Computed values

Au<sub>2</sub>Ag<sub>3</sub>Pd<sub>3</sub>In<sub>2</sub> [Pm, No. 6], 42% unlike-species pairs, Pm ordering by PET-OMAD-S (machine-learned potential) → energy relative to the Pm order with 67% unlike pairs -36.94 meV/atom
Sn<sub>2</sub>Ge<sub>2</sub>SeS<sub>2</sub>Te [Pm, No. 6], 22% unlike-species pairs, Pm ordering by MACE-MPA-0 (machine-learned potential) → energy relative to the Pm order with 67% unlike pairs -4.189 meV/atom